L12 Fe3Ga [Pm-3m], Be substituting for Fe, 4.17% Be / DFT (PBEsol) / density of states N(E) averaged over approximately E_F ± 0.4 eV: 0.656 states/eV per atom / spin polarization near the Fermi level: -26.87 % / total magnetic moment per cell: 51.54 μB / largest local magnetic moment (spin contribution): 2.367 μB